Within r²SCAN+rVV10, vacancy-ordered double perovskite rubidium hexaiodotellurate (P4/mnc) is found to have a DOS effective mass md* of the conduction band of 1.3 m_e, a 300 K effective density of conduction-band states NC of 3.6e+19 per cm³, an energy separation between the two lowest conduction bands of 0.00 eV, a hole effective mass mh* of 0.93 m_e, a mdh* of 2.3 m_e and an effective DOS Nv (T = 300 K) of 8.5e+19 per cm³.

Within DFT (r2SCAN), Fr2ThF6 (Immm) is found to have a DOS effective mass md* of the conduction band of 0.46 m_e, a 300 K effective density of conduction-band states NC of 7.8e+18 per cm³, an energy separation between the two lowest conduction bands of 0.81 eV, a hole effective mass mh* of 6.5 m_e, a mdh* of 11 m_e and an effective DOS Nv (T = 300 K) of 9.3e+20 per cm³.

Within r²SCAN+rVV10, RbK2Br3 (Immm) is found to have a DOS effective mass md* of the conduction band of 0.38 m_e, a 300 K effective density of conduction-band states NC of 5.9e+18 per cm³, an energy separation between the two lowest conduction bands of 1.93 eV, a hole effective mass mh* of 3.1 m_e, a mdh* of 5.2 m_e and an effective DOS Nv (T = 300 K) of 3e+20 per cm³.

Within r²SCAN+U, Li5CrBr8 (Cmmm) is found to have a DOS effective mass md* of the conduction band of 3.7 m_e, a 300 K effective density of conduction-band states NC of 1.8e+20 per cm³, a splitting between the lowest CB and the next like-spin CB of 0.05 eV, an energy of the opposite-spin conduction band minimum above the CBM of 1.61 eV, a hole effective mass mh* of 2.9 m_e and a mdh* of 4.5 m_e.